Computed values

1. hexagonal BiPSc₂ (P6₃/mmc, no. 194), pressure: 1 GPa: r2SCAN meta-GGA lowest optical phonon at the zone centre (negative if imaginary) 59.54 cm⁻¹
2. M-yttrium tantalate (C2/c, no. 15), pressure: 4.5 GPa: DFT (PBEsol) lowest optical phonon at the zone centre (negative if imaginary) 119.9 cm⁻¹
3. monoclinic S₄Se₂Sn₃ (C2/m, no. 12): HSE06+D3(BJ) lowest optical phonon at the zone centre (negative if imaginary) 50.90 cm⁻¹
4. trigonal Ir₃Y₂Zr (P3̄m1, no. 164): DFT (PBEsol) lowest optical phonon at the zone centre (negative if imaginary) 65.12 cm⁻¹
5. tetragonal CInLa (P4/nmm, no. 129): MACE-MPA-0 (machine-learned potential) (remark: doubtful: it relaxed to a cell whose proportions differ from the given one's by over 8%) lowest optical phonon at the zone centre (negative if imaginary) -263.2 cm⁻¹
6. orthorhombic Nb₂Pd₃ (Immm, no. 71), +1.5% [010] uniaxial strain: r2SCAN meta-GGA lowest optical phonon at the zone centre (negative if imaginary) 83.30 cm⁻¹
7. tetragonal Al₂MgSe₄ (I4̄, no. 82): r2SCAN+D3(BJ) lowest optical phonon at the zone centre (negative if imaginary) 85.67 cm⁻¹, mean electronic relative permittivity 4.998, long-wavelength refractive index (mean over directions) 2.236, birefringence (extraordinary less ordinary index) 0.034
8. Co2AlSi2 (P-3m1), +3% biaxial strain in the (0001) plane, other dimensions held: r2SCAN meta-GGA lowest optical phonon at the zone centre (negative if imaginary) 193.5 cm⁻¹
9. tetragonal Rh₃Sn (I4/mmm, no. 139), biaxially strained by -3% in the (100) plane, cell otherwise fixed: r2SCAN meta-GGA lowest optical phonon at the zone centre (negative if imaginary) 158.9 cm⁻¹
10. rhombohedral MgSe₂Te₃Zn₄ (R3m, no. 160), -2% [11̄00] uniaxial strain: DFT (PBEsol) lowest optical phonon at the zone centre (negative if imaginary) 25.10 cm⁻¹
11. Mg2SnGeO6 (C2/m): SevenNet-l3i5 (machine-learned potential) lowest optical phonon at the zone centre (negative if imaginary) 72.57 cm⁻¹
12. tetragonal Ga₂NP (P4/mmm, no. 123), +2.4% (001) biaxial strain: r2SCAN meta-GGA (remark: doubtful) lowest optical phonon at the zone centre (negative if imaginary) -279.1 cm⁻¹
13. tetragonal CuPt₄ (I4/m, no. 87), biaxially strained by +1.6% in the (001) plane, cell otherwise fixed: PET-MAD-S 1.6 (machine-learned potential) lowest optical phonon at the zone centre (negative if imaginary) 84.81 cm⁻¹
14. cubic AsTa₃ (Pm3̄n, no. 223), fixed V₃As cell: MACE-MPA-0 (machine-learned potential) lowest optical phonon at the zone centre (negative if imaginary) 130.5 cm⁻¹
15. monoclinic AgCsKSb (P2₁/m, no. 11), -3.6% (001) biaxial strain: r2SCAN meta-GGA lowest optical phonon at the zone centre (negative if imaginary) 38.25 cm⁻¹
16. monoclinic AgAu₄In (C2/m, no. 12), +1.6% [001] uniaxial strain: HSE06 hybrid DFT lowest optical phonon at the zone centre (negative if imaginary) 40.64 cm⁻¹